First-principles data

At the DFT-LDA level, a neutral Mo vacancy (site 2 of 2) in TaWMo2Se8 (space group Pmm2) (24-atom cell) shows a density of states within about 0.4 eV of the Fermi energy of 0.615 states/eV per atom.

At the GGA-PBEsol level, the neutral Si self-interstitial in fluorite-type CoSi$_{2}$ (space group Fm-3m, No. 225) (24-site supercell) shows a density of states within about 0.4 eV of the Fermi energy of 0.223 states/eV per atom.

According to HSE06@PBE, the (10-11) surface of corundum-type In2O3 (space group R-3c) (6.9 Å film) has an ionization potential (IP) of 9.06 eV. In the lab, In2O3 (Ia-3) shows an ionisation energy of 8.15 eV.

At the r²SCAN level, a neutral Tl vacancy defect (next to 2 In, 6 Tl and 4 Y) in Y$_{2}$Tl$_{5}$In (space group I4/mmm, No. 139) (32-atom cell, μ$_{i}$ = μ$_{i}$(pure element)) shows a defect formation energy of 0.51 eV.